Computed values

pyrite-type palladium pernitride in Pa-3, No. 205, tantalum atom occupying a palladium lattice site, 1 out of 16 | r2SCAN+D3(BJ)-ATM+SOC (remark: doubtful: it includes the strain energy of another functional's geometry) | substitution energy E_sub: -0.66 eV
rutile germanium dioxide in P4_2/mnm, No. 136, platinum atom occupying a germanium lattice site, 1 out of 8 | HSE06 | substitution energy E_sub: 3.61 eV
titanium monosilicide (TiSi) in Cmmm, No. 65, zirconium atom occupying a titanium lattice site, 1 out of 16 | rev-vdW-DF2 (remark: doubtful: it includes the strain energy of another functional's geometry) | substitution energy E_sub: 0.11 eV
ZrIBr2 in Ama2, No. 40, chlorine atom occupying an iodine lattice site, 1 out of 8 | HSE06+D3(BJ) (remark: doubtful: the cells may differ in a second way, such as a distortion that only some of them made, so their differences needn't come from the stated change) | substitution energy E_sub: -0.97 eV